Calculated properties

thortveitite (Sc2Si2O7) (#12), (110) facet, 5.1 Å thick film by DFT (LDA) (remark: doubtful: it includes the strain energy of another functional's geometry) -> surface energy γ 1.26 J/m²
SnPb3O4 (#107), 2D form, 1L nanosheet by r²SCAN+rVV10 (remark: doubtful) -> conduction band minimum below the vacuum level 1.60 eV
CsKTaCl6 (#119) by PET-OMat-S (machine-learned potential) -> formation energy referenced to the Fm-3m phases of Cs2TaCl6 and K2TaCl6 5.580 meV per atom
GeSi2N4 (I-42d), B substituting for Ge, 1 in 4 by DFT-r2SCAN (remark: doubtful: it includes the strain energy of another functional's geometry) -> substitutional energy 0.55 eV
hexagonal WN (#187) by DFT-PBE -> lattice constant a 2.868 Å, lattice constant c 2.902 Å; vs experiment: a = 2.893, c = 2.826 Å (delta, hexagonal)
Sb2Te3 (#166), 2D form, 1L nanosheet by DFT (LDA) -> conduction band minimum below the vacuum level 4.45 eV
Fe3Co2Ni (#65), (010) facet, 17.5 Å thick film by r²SCAN+rVV10 -> work function 4.85 eV
Ag4PdCuSn2 (#6), point defect Zn_Pd, 1/4 substitution by WC (remark: doubtful: it includes the strain energy of another functional's geometry) -> substitutional energy 0.72 eV